Simulation summary

| compound | symmetry | case | functional | result |
|---|---|---|---|---|
| Li2MgSiS2Se2 | C2 | - | MS0 | reciprocal of the direction-averaged inverse hole effective mass 1.416 m0 |
| Nb6AlPb | Pm-3 | - | HSE | DOS within ~0.2 eV of E_F 0.829 states/eV per atom |
| Zn4S2SeTe | I-42m | - | HSE | computed E_g (direct) 2.359 eV |
| AgTiSnS4 | Imma | +2% uniaxial strain along [001] | r²SCAN | DOS within ~0.4 eV of E_F 0.304 states/eV per atom; strain energy per atom 1.400 meV/atom; longitudinal stress in uniaxial tension (+) or compression (−) 1.095 GPa |
| Al3Cu3Ir2 | P3m1 | biaxially strained by +1.5% in the (0001) plane | r²SCAN | V/N 14.6 Å³ per atom |
| RuN2 | Pnnm | - | GGA-PBEsol | DOS within ~0.2 eV of E_F 0.409 states/eV per atom |
| Al7Cu2Ni3Co2 | Amm2 | -3% (010) biaxial strain, out-of-plane dimension fixed | r²SCAN | average nearest-neighbor distance 2.399 angstrom; minimum first-shell distance around Al 2.363 angstrom; maximum first-shell bond length around aluminum 2.903 angstrom |
| PdPt2Ca3Sr | R3m | R3m chemical order, 50% hetero-pairs | GGA-PBEsol | DOS within ~0.4 eV of E_F 0.311 states/eV per atom |